Simulation summary

r2SCAN meta-GGA gives BiP₅ (R3) a volumetric mass density of 3.94 g cm⁻³ and a cohesive energy (E_coh) of 3.17 eV atom⁻¹.
r2SCAN meta-GGA predicts that Ba₂Pt₂AgZn (P-4m2) has a cell volume per atom of 25.5 Å3/atom.